Calculated properties

## reaction Ru(EtCp)2* + O* → Ru(cyclo[C(CH2CH3)CCHCHCH])(EtCp)* + OH* on Ru(10-15)
harmonic transition-state theory on r²SCAN+rVV10//rev-vdW-DF2 results
remark: the same calculation in rev-vdW-DF2 missed its lab check on barriers
log10 of the forward rate constant in s⁻¹ at 200 °C, per site at unit coverages: -2.8
log10 of the forward rate constant in s⁻¹ at 300 °C, per site at unit coverages: -0.2
log10 of the forward rate constant in s⁻¹ at 400 °C, per site at unit coverages: 1.6
log10(k_rev/s⁻¹) at 300 °C, per site at unit coverages: -16.4

## gas-phase reaction [BaI2]2 → 2 BaI2
a collision-limit estimate on r²SCAN-D4//PBE0-D3(BJ) results
remark: not checked against measurements
log10 of the upper limit to the high-pressure-limit rate constant (s⁻¹) at 200 °C: -3.0
log10 of the upper limit to the high-pressure-limit rate constant (s⁻¹) at 300 °C: 1.1
log10 of the upper limit to the high-pressure-limit rate constant (s⁻¹) at 400 °C: 3.9

## an isolated pair of neutral Mn and Te atoms, lowest electronic state found, relative to the separate atoms
scalar-relativistic LDA results
remark: not checked against measurements
interaction potential at an internuclear distance of 0.3 Å: 8190.6 eV
interaction potential at an internuclear distance of 0.35 Å: 5530.2 eV
interaction potential at an internuclear distance of 0.4 Å: 3875.6 eV
interaction potential at an internuclear distance of 0.45 Å: 2801.2 eV
interaction potential at an internuclear distance of 0.5 Å: 2034.6 eV
interaction potential at an internuclear distance of 0.6 Å: 1090.2 eV

## clean (0001) surface of cobalt, reaction Ru(EtCp)2 → C14H17Ru* + H* (by C-H scission; Ru(EtCp)2 = bis(ethylcyclopentadienyl)ruthenium) at a full inhibitor layer of acetic acid (bound by AcOH → C2H3O2* + ½ H2; 6.8 per nm²), less one molecule per cell,, 10 Pa gas pressure, 1.47 nm² cell
transition-state theory on r²SCAN+rVV10 results
remark: not checked against measurements; assumes that the H is carried off; with estimated vibrations
log10 of the net rate per site in s⁻¹ at 150 °C, for this reaction in the absence of competing ones: -11.2
log10 of the net rate per site in s⁻¹ at 250 °C, for this reaction in the absence of competing ones: -9.3
log10 of the net rate per site in s⁻¹ at 350 °C, for this reaction in the absence of competing ones: -8.0

## Σ3 (11-1)/(-1-15) ATGB with a [1-10] tilt axis in bcc-W
r2SCAN results
remark: not checked against measurements
work of separation from the relaxed surface energies of the pristine crystal: 6.53 J/m2
work of separation of the perfect crystal along the grain boundary planes: 7.95 J/m2

## Ir(CH3C(O)CC(CH3)O)(acac)(ads) → Ir(acac)(ads) + CH3C(O)CC(CH3)O(ads) on Ir(111), acac: acetylacetonate
harmonic transition-state theory on rev-vdW-DF2 results
remark: this method missed its lab check on barriers
log10 of the forward rate constant in s⁻¹ at 200 °C: 4.0
log10 of the forward rate constant in s⁻¹ at 300 °C: 5.8
log10 of the forward rate constant in s⁻¹ at 400 °C: 7.1
log10(k_rev/s⁻¹) at 300 °C, per site at unit coverages: 6.4

## substitutional W at the Si site 4.2 Å below the Ru/Si-terminated CsCl-type RuSi(110) surface
rev-vdW-DF2 results
remark: this method missed its lab check on pure metals
energy to replace one silicon atom with tungsten using the elemental solids as reservoirs: 2.07 eV

## the gas-phase reaction P(SiMe3)Cl2 → PCl2 + SiMe3
r²SCAN-D4//PBE0-D3(BJ) results
reaction enthalpy for bond cleavage at 298 K: 259.1 kJ/mol

## surface reaction H2(ads) + F(ads) → HF(ads) + H(ads) on Mo(110) bearing 7.1 preadsorbed F per nm², periodic surface cell of 1.12 square nanometres
rev-vdW-DF2 results
remark: the layer rearranges into a higher form than its reference, and a lower one may exist
r‡(H–H), breaking bond: 1.02 Å
r(H···F) of the newly forming bond in the transition structure: 1.18 Å
ν‡ (magnitude of the imaginary frequency, fixed slab): 672 1/cm
transition-state net Bader charge of the adsorbate: -0.58 e
zero-point energy correction to the forward activation energy: -0.04 eV

## diamond cubic Si, divacancy (v_Si–v_Si), μ_tot(q = +1) = 1 μB, μ_tot(q = 0) = 0 μB
HISS results
remark: may be a broken-symmetry spin state; other motions may carry the capture; such barriers missed their lab check, and real ones can be far lower
activation barrier for capture of an electron at charge +1, Marcus model: 1.53 eV

## gas-phase dissociative electron attachment e⁻ + MoO2(acac)2 → MoO2(acac)⁻ + acac, acac: acetylacetonato
PBE0-D3(BJ)//ωB97X-D3(BJ) results
remark: not checked against measurements; a ground state's spin is unsure
thermodynamic threshold energy at 0 K: 1.61 eV

## amorphous In-Ga-Zn oxide (In:Ga:Zn = 2:1:3), O atom (neighbours Zn at 1.91 Å (which has 5 O), Zn at 2.01 Å (4 O), Zn at 2.04 Å (5 O), Zn at 2.09 Å (4 O); 2.38 Å from the defect) at interstitial H (charge 0; as H on metal; nearest metals Zn at 1.8 Å, Zn at 1.9 Å, Zn at 2.6 Å, Ga at 2.6 Å and Zn at 3.0 Å)
r2SCAN results
remark: a learned potential made the glass; the structure isn't a minimum in HSE06; this form is never the stable one in HSE06
site-projected s spin magnetisation (PAW sphere): 0.007 electrons
p-orbital spin population in the atom's PAW sphere: 0.093 electrons

## one Cu atom on free-standing monolayer 1H-TaS2 with O in place of one S of the upper face, where it lands from above
rev-vdW-DF2 results
remark: the same calculation in r2SCAN+rVV10 missed its lab check
height relative to the layer mid-plane (negative below): 2.58 Å

## reaction of the OH⁻ anion with InCl2(H2O)–SbH2 (model compound for InSb) that cleaves the In–Sb linkage in water, 3 further explicit waters, etchant at 1 mol/L, an alternative to the lowest path found, hydrolysis
PBE0-D3(BJ)/SMD//B3LYP-D4 results
remark: this method missed its lab check; the metal has fewer neighbors than in many solids, so may react far more easily than its film; the metal may hold too few waters; ωB97M-V's barriers on metals are below measured ones
activation free energy at 25 °C (largest rise from the reactants or any earlier minimum): 145.3 kJ/mol

## aqueous complexation reaction [Ru(H2O)6]³⁺ + H2P2O7²⁻ = [Ru(H2P2O7)(H2O)5]⁺ + H2O, ligand, in any protonation state: pyrophosphate
ωB97M-V/SMD//B3LYP-D4 with 12 explicit outer waters results
remark: this method missed its lab check; the method's mean absolute error on like measurements is 1.8 log units
common logarithm of the equilibrium binding constant at 25 °C: 5.0
ΔG°_rxn(25 °C): -28.3 kJ/mol

## excess fluorine atom in a-W2N, in one cell, at the highest saddle of the easiest endless path, with nearby atoms W 2.06, W 2.08, W 2.26, W 2.51 Å away, without zero-point energy
RPBE on rescaled r²SCAN geometries results
remark: not checked against measurements; a cell of the glass isn't fully settled; a most stable site has a host atom moved to another place, and a lower one may have been missed; for H in metallic glasses such barriers are mostly above the measured ones; a learned potential made the glass
diffusion activation energy: 2.54 eV

## Ca2Ni12As7 (P-6, No. 174), geometry optimized at the r²SCAN level
HSE06 + Boltzmann transport with a constant mean free path results
remark: not checked against measurements
transverse Lorentz-force magnetoresistance Δρ/ρ (mean over three axes, B × MFP = 100 T nm): 2.4 %
transverse Lorentz-force magnetoresistance Δρ/ρ (mean over three axes, B × MFP = 1000 T nm): 72 %
orbital Δρ∥/ρ0 averaged over three axes at Bℓ = 100 T·nm: 1.4 %
orbital Δρ∥/ρ0 averaged over three axes at Bℓ = 1000 T·nm: 28 %

## the aqueous cleavage of the Ge-Cl bond of Ge(OH)3-Cl by HF, 3 further explicit waters, etchant at 1 mol/L, associative path
r²SCAN-D4/SMD//B3LYP-D4 results
remark: this method missed its lab check; in ωB97M-V/SMD it lies below a neighboring minimum, so is no barrier from that side
relative Gibbs energy of TS3 (Ge-Cl scission and H transfer, 25 °C, separated reactants = 0): 6.9 kJ/mol

## a-Ta2O5 with a surface OH coverage of 4.7 per nm², reaction O-H* + Hf(NMe2)4 → O-Hf(NMe2)3* + HNMe2 (Hf(NMe2)4 = tetrakis(dimethylamido)hafnium) at a full inhibitor layer of acetic acid (bound by AcOH + OH* → C2H3O2* + H2O; 3.9 per nm²), less one molecule per cell,, 1.27 nm² periodic slab model
HSE06-D3(BJ)//r²SCAN+rVV10 results
remark: not checked against measurements; one patch of a glass that a learned potential made; the separated products may be too high; the slab has a lower form
overall reaction energy, separated reactants to separated products: -1.81 eV

## amorphous In-Ga-Zn oxide (In:Ga:Zn = 1:1:2), O atom (bonded to 2 In and 1 Ga; 3.49 Å from the defect) at interstitial H (charge -1; as H on metal; nearest metals Zn at 1.5 Å, In at 2.0 Å, In at 3.3 Å, Zn at 3.6 Å and In at 3.7 Å)
HSE06 on r²SCAN geometries results
remark: such values missed their lab check; a learned potential made the glass; usually not the lowest form at this charge; includes a lasting rearrangement of the glass
C_Q(¹⁷O): 5.57 MHz

## bare Pt(111), tricarbonyl(trimethylenemethane)ruthenium adsorbed on a full inhibitor layer of ethanol (bound by EtOH → C2H5O* + ½ H2; 4.2 per nm²), less one molecule per cell,, 1.67 nm² cell, gas at 10 Pa
transition-state theory on rev-vdW-DF2//r²SCAN+rVV10 results
remark: not checked against measurements; with estimated vibrations
log10(equilibrium coverage) of the molecularly adsorbed species at 250 °C, as a fraction of sites and with reactions neglected: -9.1

## one Co atom on free-standing monolayer 1T-PtSe2 with two Se vacancies, one in each face and as close as they can be
r²SCAN+rVV10 results
remark: this method missed its lab check
E_bind at the most favourable binding site, free-atom reference, positive when bound: 4.57 eV
transition-state energy for penetration relative to the free atom: -3.71 eV
relative energy of the deepest site (zero: Co atom in its bulk): 0.32 eV
energy of the penetration transition state referenced to bulk Co: 1.18 eV
energy at the global minimum site vs. adatom on the pristine sheet: -2.26 eV
energy difference between the penetration transition state and an adatom on the pristine sheet, positive if the transition state is higher: -1.40 eV

## originally adsorbate-free bixbyite In2O3(111) following oxygen-to-bromine exchange (0.6 O removed per nm², 2 Br added per O removed), reaction O(surface) + 2 HBr(g) → 2 Br(surface) + H2O(g), in-plane supercell area: 1.78 nm2
rev-vdW-DF2//r²SCAN+rVV10 results
remark: not checked against measurements
mean reaction energy between zero coverage and this coverage: -3.20 eV

## polar Pca2₁ phase of Hf0.5Zr0.5O2 with 6.25 cat.% Sc and compensating vacancies on 1.56% of O sites, (001)-oriented film, ε = -3% (biaxial), one Hf15Zr15Sc2O63 special quasirandom structure, monodomain, x1 along the long cell axis, x3 along P referenced to fluorite
PBEsol results
remark: not checked against measurements
stiffness matrix element C44: 82 GPa
stiffness matrix element C55: 95 GPa
stiffness matrix element C66: 138 GPa

## wurtzite BeO (P63mc), Ge on Be's site, charge +2, no free-carrier scattering, averaged over directions
r²SCAN + T-matrix and Boltzmann transport results
remark: this method missed its lab check on dopants that give free carriers; the defect's scattering is probably a little low
κph (T = 300 K, n_def = 1 × 10¹⁷ cm⁻³): 353 W/(m·K)
lattice thermal conductivity at 300 K for a defect concentration of 1 × 10¹⁸ cm⁻³: 346 W/(m·K)
κ_lat(300 K) at a defect concentration of 1×10¹⁹ cm⁻³: 298 W/(m·K)
kph (300 K, defect conc. 1e20 cm⁻³): 148 W/(m·K)
κ_lat(300 K) at a defect concentration of 1×10²¹ cm⁻³: 39.7 W/(m·K)

## bare TiSi2 (C54) (001), reaction Hf(NMe2)4 → C8H23HfN4* + H* (by C-H scission; Hf(NMe2)4 = tetrakis(dimethylamido)hafnium) at a full inhibitor layer of trimethoxy(propyl)silane (bound by Si(nPr)(OMe)3 → SiC5H13O2* + CH3O*; 1.3 per nm²), 1.57 nm² periodic slab model
rev-vdW-DF2//r²SCAN+rVV10 results
remark: not checked against measurements; an unconfirmed saddle; the slab has a lower form
transition-state energy relative to the separated reactants: 0.27 eV
activation barrier from the adsorbed state: 0.95 eV
shift of the transition-state energy by the inhibitor, inhibited less uninhibited surface, each at its best site: 2.53 eV

## CoAl (Pm-3m), randomly placed Co atoms on Al sites, 11.8 per 100 lattice sites, or 24% of the Al sites, begun with parallel moments
PBEsol results
Fermi-level DOS per atom: 0.90 states/(eV atom)

## F2 adsorbed on bare monoclinic ZrO2(-111), coverage 0.75 per nm², reacted: split into 2 × F (on Zr), 1 F-F bond opened
r²SCAN+rVV10 results
shortest F(adsorbate)-Zr(surface) bond length: 2.15 Å

## Ba2BiSb2 (Immm, No. 71), structure optimized with r2SCAN, axes chosen so that c > b > a
r2SCAN results
remark: without dispersion, so weakly bound layers or chains may lie too far apart
ballistic-limit conductance per cross-sectional area, current crossing the (111) plane: 0.286 ×10¹⁵ S/m²

## O-site vacancy in a low-density amorphous InGaZnO4 model (5.53 g/cm³), averaged over O sites with 2 In + 1 Zn neighbours
r2SCAN results
remark: a learned potential made the glass; not checked against measurements
energy referenced to the average over O sites, charge +2: -0.11 eV

## gas-phase ion-pair formation e⁻ + MoO2Cl(NEtMe) → MoO2Cl⁻ + NEtMe⁺ (rearranged) + e⁻
PBE0-D3(BJ)//ωB97X-D3(BJ) results
remark: not checked against measurements; a ground state's spin is unsure
thermodynamic threshold energy at 0 K: 6.41 eV

## gas-phase dissociative ionization e⁻ + MoO2Cl(OMe) → MoO2Cl⁺ + OCH3 + 2 e⁻
ωB97M-V//ωB97X-D3(BJ) results
remark: not checked against measurements
thermodynamic threshold energy at 0 K: 13.48 eV